DFT results

According to r2SCAN-L, the beryllium cadmium mercury telluride BeCdHgTe3 [Cm] has an electron effective mass m* of 0.10 m₀. At the r2SCAN+rVV10 level, the lutetium copper oxide LuCuO2 [R-3m] shows an electron effective mass m* of 0.68 m₀. At the r2SCAN+rVV10 level, ScGa11Ge6O30 [P1] shows an electron effective mass m* of 0.30 m₀. At the r2SCAN level, the beryllium zinc mercury telluride BeZn3HgTe5 [P1] shows an electron effective mass m* of 0.12 m₀. At the rev-vdW-DF2 level, the lithium tin bismuth telluride LiSn3BiTe5 [R3m] shows an electron effective mass m* of 0.23 m₀. At the rVV10 level, La2GeI2 [P-3m1] shows an electron effective mass m* of 0.30 m₀. At the HSE06 level, Li2Al2Se3S [C2] shows an electron effective mass m* of 0.40 m₀. According to PBEsol, Sr5SnS6 [C2/m] (remark: doubtful) has an electron effective mass m* of 0.42 m₀. At the r2SCAN level, a sheet of Ga2TeSe [P63mc] (1 layer) shows an electron effective mass m* of 0.17 m₀. At the HSE06 level, the cadmium zinc mercury selenide CdZn2HgSe4 [I-4] shows an electron effective mass m* of 0.10 m₀. At the r2SCAN level, Ga3BP4 [Pmm2] shows an electron effective mass m* of 0.39 m₀. At the PBEsol level, InAlGaP2As [C2] shows an electron effective mass m* of 0.10 m₀. According to HSE03, SbAt3 [R-3] has an electron effective mass m* of 0.34 m₀. At the r2SCAN level, Cd2Zn3S4Se [I-4m2] shows an electron effective mass m* of 0.17 m₀. At the r2SCAN level, the strontium lanthanum tantalum oxide Sr2LaTaO6 [C2/m] shows an electron effective mass m* of 0.80 m₀. At the HSE06 level, the yttrium niobium vanadium oxide Y2NbVO8 [I-4m2] shows an electron effective mass m* of 1.27 m₀. According to PBEsol+D3, Ga2AlAs3 [C2] has an electron effective mass m* of 0.05 m₀. According to LDA, Sn4SeSTe2 [Pm] has an electron effective mass m* of 0.15 m₀. According to HSE06, Zr2Ni2InSb [I-42d] (remark: doubtful) has an electron effective mass m* of 0.36 m₀. According to r2SCAN, Ca6SiGeN6 [R3] has an electron effective mass m* of 1.11 m₀. According to MS0, BaSiTe3 [P-1] has an electron effective mass m* of 0.77 m₀. At the PBEsol level, Ba2Zn2O2SeTe [P3m1] shows an electron effective mass m* of 0.21 m₀. At the HLE17 level, a sheet of indium gallium sulfide InGaS3 [Cmc21] (2 layers) shows an electron effective mass m* of 0.35 m₀. According to OFR2, Sr4Pb4S4TeSe3 [R3m] has an electron effective mass m* of 0.26 m₀. At the HSEsol level, the magnesium cadmium mercury sulfide MgCdHg3S5 [R3m] shows an electron effective mass m* of 0.10 m₀. According to HSE06+D3, a sheet of nickel dioxide (NiO2) [P63mc] (4 layers) has an electron effective mass m* of 0.73 m₀. At the WC level, Mg3SeTe2 [Cc] shows an electron effective mass m* of 0.17 m₀. According to rVV10, Zn4Te3Se [I4mm] has an electron effective mass m* of 0.25 m₀. At the rVV10 level, W2S3Te [C2/m] shows an electron effective mass m* of 0.59 m₀. At the PBEsol level, the cesium copper niobium sulfide Cs2CuNbS4 [Fddd] shows an electron effective mass m* of 2.60 m₀. At the rMS-RPBEl level, Sc2S3 [P-3m1] shows an electron effective mass m* of 0.73 m₀. At the LDA level, the cesium beryllium arsenide Cs4BeAs2 [R-3m] shows an electron effective mass m* of 0.29 m₀.